DFT results

amorphous Si3N4 with 4.3 F and 4.3 NH per nm², etch step (*N)2(*NH)SiF + HF(g) → (*N)(*NH)SiF2 + *NH (HF breaking the Si-N back bond (to *N)), at the Si that starts bonded to F at 1.59, N at 1.69, N at 1.80 and N at 1.84 Å, whose 1.80 Å bond breaks, 1.16 nm² cell by rev-vdW-DF2//r²SCAN+rVV10 (remark: not checked against measurements; one patch of a glass that a learned potential made; one site of one small amorphous model; the surface is metastable, as it has a lower form) -> adsorption energy E_ads before reaction (negative = exothermic) -0.47 eV, reaction energy from separated reactants to product at the most favorable site found -1.93 eV
α-cristobalite SiO2(101) surface with 4.9 single silanol groups/nm², reaction O-W(NtBu)2(NMe2)* + N2H4 → O-W(NtBu)2(NHNH2)* + HNMe2 (co-reactant's ligand exchange; following O-H* + W(NtBu)2(NMe2)2 → O-W(NtBu)2(NMe2)* + HNMe2; the grafted W is bonded to one O of the surface), simulation cell of area 1.63 nm² by HSE06-D3(BJ)//r²SCAN+rVV10 (remark: not checked against measurements) -> adsorption energy E_ads of the reactant (negative = exothermic) -0.80 eV, E_rxn (non-interacting reactants to non-interacting products) 0.13 eV, E_rxn at the preferred site among those considered (non-interacting reactants to non-interacting products) -0.12 eV, energy of reaction with all products still adsorbed, relative to the isolated reactants -0.45 eV, energy cost of releasing the product molecule from the surface into the gas phase 0.59 eV
Si(100)-(2×1), with one H on each dimer atom, etch step Br2(g) → Br (held as an anion, near the surface but with no covalent bond to it) + Br (on a further Si and its neighbour Si), with the surface's Si-Si parted (the first reaction of Br2 near the Si-Si dimer bond of (*Si)2(*SiH)SiBr), 1.18 nm² cell by HSE06-D3(BJ)//r²SCAN+rVV10 with a ωB97M-V cluster correction (remark: not checked against measurements) -> adsorption energy E_ads before reaction (negative = exothermic) -0.27 eV, reaction energy ΔEr (product relative to isolated reactants) 0.11 eV
fluorine-terminated m-HfO2(-111) with a F surface density of 18.3 nm⁻², ligand transfer F* + SnCl2 → Cl* + SnFCl, which hands Cl to a top Hf atom (originally bonded to 5 F and 3 O), cell area 1.31 nm² by ωB97M-V//r²SCAN+rVV10 (remark: not checked against measurements; the starting site has a lower form; the surface is metastable, as it has a lower form) -> E_ads before reaction (negative = bound) -1.21 eV, energy of the separated products relative to the separated reactants, in the most stable surface configuration found 0.63 eV
TiN(111) where the next N layer is entirely NH, reaction N-Ti(C5H5)(NMe2)2* + NH3 → N-Ti(C5H5)(NH2)(NMe2)* + HNMe2 (co-reactant's ligand exchange; following N-H* + TiCp(NMe2)3 → N-Ti(C5H5)(NMe2)2* + HNMe2; the grafted Ti is bonded to one N of the surface), surface supercell of 0.93 nm² by r²SCAN+rVV10 (remark: not checked against measurements) -> E_ads before reaction (negative = bound) -0.44 eV, reaction energy with both reactants and products at infinite separation 0.13 eV, energy change from the separated reactants to the separated products, at the energetically preferred site found -0.47 eV, E(adsorbed products) − E(separated reactants), before desorption -0.31 eV, E_des (product) 0.44 eV
(0001) LaF3, ligand transfer F* + SnCl4 → Cl* + SnFCl3, which hands Cl to a top La atom (originally bonded to 9 F), cell area 1.33 nm² by rev-vdW-DF2//r²SCAN+rVV10 (remark: not checked against measurements) -> E_ads before reaction (negative = bound) -0.95 eV, energy of the separated products relative to the separated reactants 0.23 eV, energy of the adsorbed products relative to the separated reactants, before desorption -0.70 eV, reaction energy of the product desorption step 0.93 eV
Ge(111), with one H on each top Ge atom, etch step (*Ge)GeH2(OH) + H2O(g) → *GeH + GeH2(OH)2(g) (H2O breaking the last Ge-Ge back bond), 1.25 nm² cell by HSE06-D3(BJ)//r²SCAN+rVV10 (remark: not checked against measurements) -> adsorption energy E_ads before reaction (negative = exothermic) -0.30 eV, E_rxn (non-interacting products minus non-interacting reactants) 0.47 eV, reaction energy ΔEr (free reactants to adsorbed products, desorption excluded) 0.21 eV, energy required to desorb the volatile reaction product 0.26 eV
surface site with coordination number 5 on α-AlF3(01-12), ligand transfer F* + AlCl(CH3)2 → Cl* + AlF(CH3)2, which hands Cl to a top Al atom (originally bonded to 5 F; already with 1 Cl in place of as many F), cell area 1.92 nm² by r²SCAN+rVV10 (remark: not checked against measurements; other bonds change too) -> E_ads before reaction (negative = bound) -1.89 eV